formula & system & theory & remark & mean length of the Y atom's bonds to the host (in the fourth atomic layer) [Å] \\
\hline
H-covered AlN(000-1) surface & neutral Y atom on Al's site, θ(H) = 3/4 of atop sites, 1.00 nm² surface cell & r2SCAN+rVV10 & includes a rearrangement of the surface & 2.29 \\